crystal, case, method, remark, ¹⁷O quadrupolar coupling constant C_Q [MHz]
amorphous form of InGaZnO₄, "O atom (bonded to 2 In and 1 Ga; 2.82 Å from the defect) at an O vacancy holding one H (charge +1; as H on metal; the missing O was bonded to 2 In, 1 Ga and 1 Zn; nearest metals Ga at 1.7 Å, In at 2.4 Å, Zn at 2.6 Å, In at 2.8 Å and Zn at 3.2 Å)", LAK on r²SCAN geometries, such values missed their lab check; a learned potential made the glass, 5.49